DFT results

aluminium nitride, Ca$_{\mathrm{Al}}$–Ti$_{\mathrm{Al}}$ pair, charge +1, spin 1/2, about C1 symmetry, nucleus: Al with 4 N at 1.86 to 1.94 Å, 1.94 Å from the atom with the most spin by HSE06 (remark: the isotropic part lacks core polarization) => isotropic hyperfine parameter a for ²⁷Al -21.1 MHz, ²⁷Al dipolar hyperfine coupling b (A$_{∥}$ = a$_{iso}$ + 2b) 0.91 MHz
α-aluminum(III) oxide (R$\bar{3}$c, no. 167), C$_{\mathrm{O}}$–Si$_{\mathrm{Al}}$ pair, charge +1, spin 1, about C1 symmetry, nucleus: Al with 5 O at 1.84 to 1.98 Å and 1 C at 2.00 Å, 2.0 Å from the atom with the most spin by r2SCAN on HSE06 geometries (remark: the isotropic part lacks core polarization) => isotropic hyperfine parameter a for ²⁷Al 16.1 MHz, ²⁷Al dipolar hyperfine coupling b (A$_{∥}$ = a$_{iso}$ + 2b) 4.76 MHz